Calculated properties

1. monoclinic Sr₂CuNiN₂ in #11: DFT-r2SCAN formation energy -0.60 eV per atom
2. Ti6MnRu5 in Immm: DFT-r2SCAN formation energy -0.73 eV per atom
3. Nb2Cr2C3 in C2/m: DFT-PBEsol formation energy -0.45 eV per atom
4. TmCuMo2O8 in C2/c: DFT-r2SCAN formation energy -2.36 eV per atom
5. tetragonal Li₂CaGeO₄ in #121: DFT-HSE06 formation energy -2.32 eV per atom
6. orthorhombic BaSi₆N₈ in #44: r²SCAN+rVV10 formation energy -1.38 eV per atom
7. tetragonal Hg₂Cd₂ZnSe₅ in #119: r²SCAN+rVV10 formation energy -0.54 eV per atom
8. orthorhombic Cs₂VF₆ in #63: r²SCAN+U formation energy -3.18 eV per atom